| Compound | Space group | Functional | Result |
|---|---|---|---|
| Cs2ZrMo3O12 | C2/c | r2SCAN | electric field gradient Vzz at Cs 3.64 ×10²¹ V/m²; asymmetry parameter η of the Cs EFG tensor 0.63; size of the Cs NMR quadrupolar coupling CQ 0.302 MHz; highest nuclear quadrupole resonance frequency of cesium 0.062 MHz; electric field gradient Vzz at Zr 3.61 ×10²¹ V/m²; asymmetry parameter η of the Zr EFG tensor 0.91 |
| Sr2NbMoO6 | C2/m | r2SCAN+U | electric field gradient Vzz at Sr -3.63 ×10²¹ V/m²; asymmetry parameter η of the Sr EFG tensor 0.46; size of the Sr NMR quadrupolar coupling CQ 26.8 MHz; highest nuclear quadrupole resonance frequency of strontium 4.39 MHz; electric field gradient Vzz at Nb 0.86 ×10²¹ V/m²; asymmetry parameter η of the Nb EFG tensor 0.61 |
| TaNi2Te2S | P21/m | r2SCAN+rVV10 | electric field gradient Vzz at Ta -16.6 ×10²¹ V/m²; asymmetry parameter η of the Ta EFG tensor 0.05; size of the Ta NMR quadrupolar coupling CQ 1275 MHz; highest nuclear quadrupole resonance frequency of tantalum 273 MHz; electric field gradient Vzz at S -8.16 ×10²¹ V/m²; asymmetry parameter η of the S EFG tensor 0.41 |
| FrLaMnSe3 | Cmcm | r2SCAN+rVV10 | electric field gradient Vzz at Mn -3.82 ×10²¹ V/m²; asymmetry parameter η of the Mn EFG tensor 0.36; size of the Mn NMR quadrupolar coupling CQ 30.5 MHz; highest nuclear quadrupole resonance frequency of manganese 8.93 MHz |
| RbTl2PbBr5 | Immm | r2SCAN+rVV10 | electric field gradient Vzz at Pb 4.82 ×10²¹ V/m²; asymmetry parameter η of the Pb EFG tensor 0.48 |
| Hf3CuZn3 | Imm2 | r2SCAN | electric field gradient Vzz at Cu 5.73 ×10²¹ V/m²; asymmetry parameter η of the Cu EFG tensor 0.04; size of the Cu NMR quadrupolar coupling CQ 30.5 MHz; highest nuclear quadrupole resonance frequency of copper 15.2 MHz |
| RbSb2Te4 | P-1 | r2SCAN+rVV10 | electric field gradient Vzz at Rb -1.97 ×10²¹ V/m²; asymmetry parameter η of the Rb EFG tensor 0.53; size of the Rb NMR quadrupolar coupling CQ 6.37 MHz; highest nuclear quadrupole resonance frequency of rubidium 3.33 MHz |
| K3Tm3ZrS8 | R-3m | r2SCAN+rVV10 | electric field gradient Vzz at K -2.17 ×10²¹ V/m²; asymmetry parameter η of the K EFG tensor 0.34; size of the K NMR quadrupolar coupling CQ 3.16 MHz; highest nuclear quadrupole resonance frequency of potassium 1.61 MHz; electric field gradient Vzz at Zr 1.18 ×10²¹ V/m²; asymmetry parameter η of the Zr EFG tensor 0.00 |
| MgPd4Ag | Cmmm | r2SCAN | electric field gradient Vzz at Mg -0.41 ×10²¹ V/m²; asymmetry parameter η of the Mg EFG tensor 0.26; size of the Mg NMR quadrupolar coupling CQ 1.95 MHz; highest nuclear quadrupole resonance frequency of magnesium 0.577 MHz; electric field gradient Vzz at Ag -5.37 ×10²¹ V/m²; asymmetry parameter η of the Ag EFG tensor 0.10 |
| CrRhAs2 | Pmc21 | r2SCAN | electric field gradient Vzz at Cr -1.13 ×10²¹ V/m²; asymmetry parameter η of the Cr EFG tensor 0.10; size of the Cr NMR quadrupolar coupling CQ 4.10 MHz; highest nuclear quadrupole resonance frequency of chromium 2.05 MHz; electric field gradient Vzz at Rh -1.41 ×10²¹ V/m²; asymmetry parameter η of the Rh EFG tensor 0.29 |
| CuInSn2Se5 | Cmc21 | r2SCAN+rVV10 | electric field gradient Vzz at Cu -4.52 ×10²¹ V/m²; asymmetry parameter η of the Cu EFG tensor 0.26; size of the Cu NMR quadrupolar coupling CQ 24.0 MHz; highest nuclear quadrupole resonance frequency of copper 12.1 MHz; electric field gradient Vzz at In 7.09 ×10²¹ V/m²; asymmetry parameter η of the In EFG tensor 0.27 |
| Pd2GeSi | Pmc21 | r2SCAN | electric field gradient Vzz at Ge -5.80 ×10²¹ V/m²; asymmetry parameter η of the Ge EFG tensor 0.27; size of the Ge NMR quadrupolar coupling CQ 27.5 MHz; highest nuclear quadrupole resonance frequency of germanium 4.55 MHz; electric field gradient Vzz at Si -2.85 ×10²¹ V/m²; asymmetry parameter η of the Si EFG tensor 0.45 |
| Ag2AuF | P4/mmm | r2SCAN | electric field gradient Vzz at Ag -2.66 ×10²¹ V/m²; asymmetry parameter η of the Ag EFG tensor 0.00; electric field gradient Vzz at F 1.09 ×10²¹ V/m²; asymmetry parameter η of the F EFG tensor 0.00 |
| SrMg6Ni6 | Immm | r2SCAN | electric field gradient Vzz at Sr -0.50 ×10²¹ V/m²; asymmetry parameter η of the Sr EFG tensor 0.83; size of the Sr NMR quadrupolar coupling CQ 3.67 MHz; highest nuclear quadrupole resonance frequency of strontium 0.577 MHz |
| double perovskite NaSm2IrO6 | - | r2SCAN | electric field gradient Vzz at Na 1.04 ×10²¹ V/m²; asymmetry parameter η of the Na EFG tensor 0.43; size of the Na NMR quadrupolar coupling CQ 2.62 MHz; highest nuclear quadrupole resonance frequency of sodium 1.35 MHz |
| LaCuTe2 | P21/c | r2SCAN+rVV10 | electric field gradient Vzz at La -6.53 ×10²¹ V/m²; asymmetry parameter η of the La EFG tensor 0.16; size of the La NMR quadrupolar coupling CQ 32.5 MHz; highest nuclear quadrupole resonance frequency of lanthanum 6.95 MHz; electric field gradient Vzz at Cu 1.09 ×10²¹ V/m²; asymmetry parameter η of the Cu EFG tensor 0.42 |
| BaMgAgAs2 | I-4m2 | r2SCAN | electric field gradient Vzz at Ba 3.14 ×10²¹ V/m²; asymmetry parameter η of the Ba EFG tensor 0.00; size of the Ba NMR quadrupolar coupling CQ 17.9 MHz; highest nuclear quadrupole resonance frequency of barium 8.95 MHz; electric field gradient Vzz at Mg 0.30 ×10²¹ V/m²; asymmetry parameter η of the Mg EFG tensor 0.00 |
| arsenic pentachloride (AsCl5) | Pmmn | r2SCAN+rVV10 | electric field gradient Vzz at As -2.52 ×10²¹ V/m²; asymmetry parameter η of the As EFG tensor 0.56; size of the As NMR quadrupolar coupling CQ 18.9 MHz; highest nuclear quadrupole resonance frequency of arsenic 9.93 MHz |
| BaSc2As2O | P4/mmm | r2SCAN | electric field gradient Vzz at O -0.66 ×10²¹ V/m²; asymmetry parameter η of the O EFG tensor 0.00; size of the O NMR quadrupolar coupling CQ 0.406 MHz; highest nuclear quadrupole resonance frequency of oxygen 0.122 MHz |
| Ca2HfTiO6 | P21/c | r2SCAN | electric field gradient Vzz at Ca -2.26 ×10²¹ V/m²; asymmetry parameter η of the Ca EFG tensor 0.08; size of the Ca NMR quadrupolar coupling CQ 2.23 MHz; highest nuclear quadrupole resonance frequency of calcium 0.477 MHz; electric field gradient Vzz at Hf 3.83 ×10²¹ V/m²; asymmetry parameter η of the Hf EFG tensor 0.94 |
| K2Ag2ThS4 | C2/m | r2SCAN+rVV10 | electric field gradient Vzz at K -0.58 ×10²¹ V/m²; asymmetry parameter η of the K EFG tensor 0.23; size of the K NMR quadrupolar coupling CQ 0.839 MHz; highest nuclear quadrupole resonance frequency of potassium 0.423 MHz; electric field gradient Vzz at Ag 1.33 ×10²¹ V/m²; asymmetry parameter η of the Ag EFG tensor 0.68 |
| Zn2FeTa2O8 | C2/c | r2SCAN+U | electric field gradient Vzz at Ta 8.76 ×10²¹ V/m²; asymmetry parameter η of the Ta EFG tensor 0.65; size of the Ta NMR quadrupolar coupling CQ 672 MHz; highest nuclear quadrupole resonance frequency of tantalum 137 MHz |
| C12H11ClN2O3 | P21 | r2SCAN+rVV10 | electric field gradient Vzz at Cl 34.8 ×10²¹ V/m²; asymmetry parameter η of the Cl EFG tensor 0.11; size of the Cl NMR quadrupolar coupling CQ 68.7 MHz; highest nuclear quadrupole resonance frequency of chlorine 34.4 MHz |
| Ag6Se2S | C2/c | r2SCAN | electric field gradient Vzz at Se 5.94 ×10²¹ V/m²; asymmetry parameter η of the Se EFG tensor 0.45; electric field gradient Vzz at S -4.31 ×10²¹ V/m²; asymmetry parameter η of the S EFG tensor 0.58; size of the S NMR quadrupolar coupling CQ 7.23 MHz; highest nuclear quadrupole resonance frequency of sulfur 3.81 MHz |
| C17H13NO3 | P-1 | r2SCAN+rVV10 | electric field gradient Vzz at N -7.50 ×10²¹ V/m²; asymmetry parameter η of the N EFG tensor 0.15; size of the N NMR quadrupolar coupling CQ 3.71 MHz; highest nuclear quadrupole resonance frequency of nitrogen 2.92 MHz |
| BaPtGe2 | Cmcm | r2SCAN | electric field gradient Vzz at Ba 10.5 ×10²¹ V/m²; asymmetry parameter η of the Ba EFG tensor 0.87; size of the Ba NMR quadrupolar coupling CQ 59.7 MHz; highest nuclear quadrupole resonance frequency of barium 33.4 MHz; electric field gradient Vzz at Ge 5.24 ×10²¹ V/m²; asymmetry parameter η of the Ge EFG tensor 0.34 |
| TiSnBi | Fddd | r2SCAN | electric field gradient Vzz at Bi -65.3 ×10²¹ V/m²; asymmetry parameter η of the Bi EFG tensor 0.50; size of the Bi NMR quadrupolar coupling CQ 667 MHz; highest nuclear quadrupole resonance frequency of bismuth 109 MHz |
| strontium nitride fluoride (Sr2NF) | I41/amd | r2SCAN | electric field gradient Vzz at Sr -13.9 ×10²¹ V/m²; asymmetry parameter η of the Sr EFG tensor 0.62; size of the Sr NMR quadrupolar coupling CQ 102 MHz; highest nuclear quadrupole resonance frequency of strontium 16.5 MHz; electric field gradient Vzz at N -1.04 ×10²¹ V/m²; asymmetry parameter η of the N EFG tensor 0.00 |
| Fe7SnN2 | P4/mmm | r2SCAN | electric field gradient Vzz at Sn 3.21 ×10²¹ V/m²; asymmetry parameter η of the Sn EFG tensor 0.00; electric field gradient Vzz at N -0.06 ×10²¹ V/m²; asymmetry parameter η of the N EFG tensor 0.00; size of the N NMR quadrupolar coupling CQ 0.029 MHz; highest nuclear quadrupole resonance frequency of nitrogen 0.022 MHz |
| Ba2RhGa2 | C2/m | r2SCAN | electric field gradient Vzz at Rh -4.96 ×10²¹ V/m²; asymmetry parameter η of the Rh EFG tensor 0.09 |
| SrPdSn | C2/m | r2SCAN | electric field gradient Vzz at Sr -3.32 ×10²¹ V/m²; asymmetry parameter η of the Sr EFG tensor 0.07; size of the Sr NMR quadrupolar coupling CQ 24.5 MHz; highest nuclear quadrupole resonance frequency of strontium 4.08 MHz; electric field gradient Vzz at Pd 13.2 ×10²¹ V/m²; asymmetry parameter η of the Pd EFG tensor 0.50 |
| C10H12IN3O | P-1 | r2SCAN+rVV10 | electric field gradient Vzz at O -14.4 ×10²¹ V/m²; asymmetry parameter η of the O EFG tensor 0.76; size of the O NMR quadrupolar coupling CQ 8.89 MHz; highest nuclear quadrupole resonance frequency of oxygen 2.44 MHz; electric field gradient Vzz at I -4.21 ×10²¹ V/m²; asymmetry parameter η of the I EFG tensor 0.45 |